Computed values

crystal & symmetry & system & functional & remark & result \\
\hline
H-terminated Si(110) (apart from the reaction site) & - & band of the symmetric Ge-H stretch of GeH3 bonded to Si (one mode per cell) at the reacting site before the step GeH3* → GeH* + H2(g) (at two bonded surface atoms (Si-GeH3 and Si-H)), 1.3 nm² cell & PBEsol & - & harmonic wavenumber 2052 cm-1 \\
α-quartz silicon(IV) oxide & P3$_2$21 & carbon on the silicon site complexed with fluorine on the oxygen site, charge 0, C1 symmetry, local vibrational mode: the highest of 4, mainly a stretch of O-C & HSE06 at r2SCAN's lattice & its lab check passed, but had no case like this & harmonic wavenumber 1347 cm-1 \\
clean GaN(10-10) & - & band of the O-H stretch of OH bonded to Ga (one mode per cell) at the reacting site after the step H2O(g) → OH* + H* (at two bonded surface atoms (bare Ga and bare N)), 1.3 nm² cell & rev-vdW-DF2 & the product may have lower forms & harmonic wavenumber 3615 cm-1 \\
NH$_2$/NH-terminated β-Si$_3$N$_4$(0001) (6.0 NH$_2$ nm⁻², 6.0 NH nm⁻²) & - & band of the scissor of NH2 bonded to Si (3 modes per cell) at the reacting site before the step N-H* + Hf(OMe)4 → N-Hf(OMe)3* + MeOH, 1.5 nm² cell & r2SCAN+rVV10 & such values missed their lab check in r2SCAN+rVV10 & harmonic wavenumber (intensity-weighted mean) 1530 cm-1; harmonic wavenumber with D in place of H 1149 cm-1 \\
monoclinic HfO2 & P21/c & interstitial O, charge 0, at a 3-fold site of O, C1 symmetry, local vibrational mode: the only one, mainly a stretch of O-O & r2SCAN & its lab check passed, but had no case like this & harmonic wavenumber 925 cm-1; harmonic wavenumber (¹⁸O in place of ¹⁶O at the defect's O) 900 cm-1; harmonic wavenumber (¹⁸O in place of ¹⁶O at an O 1.48 Å from the defect's O) 899 cm-1 \\
gaseous SiCl3⁻ & - & singlet, anion of: silicon trichloride & ωB97X-D3(BJ) & - & harmonic wavenumber (mode 1 of 6 in ascending order) 153 cm-1; harmonic wavenumber (mode 2 of 6 in ascending order) 153 cm-1; harmonic wavenumber (mode 3 of 6 in ascending order) 214 cm-1; harmonic wavenumber (mode 4 of 6 in ascending order) 399 cm-1; harmonic wavenumber (mode 5 of 6 in ascending order) 400 cm-1; harmonic wavenumber (mode 6 of 6 in ascending order) 447 cm-1 \\
H-terminated Ge(110) (apart from the reaction site) & - & band of the Ge-Si stretch of SiH bonded to two Cl and Ge (one mode per cell) at the reacting site after the step SiH2Cl2(g) → SiHCl2* + H* (at two bonded surface atoms (bare Ge and bare Ge)), 1.4 nm² cell & PBEsol & the product may have lower forms & harmonic wavenumber 319 cm-1 \\
AlN(10$\bar{1}$0) with all Al on-top sites singly occupied by NH$_2$ and all N on-top sites by H & - & band of the symmetric N-H stretch of weakly hydrogen-bonded NH2 bonded to Al (4 modes per cell) at the reacting site after the step N-H* + MoO2Cl2 → N-MoO2Cl* + HCl, 0.9 nm² cell & r2SCAN+rVV10 & the product may have lower forms & harmonic wavenumber (intensity-weighted mean) 3439 cm-1; harmonic wavenumber with D in place of H 2492 cm-1 \\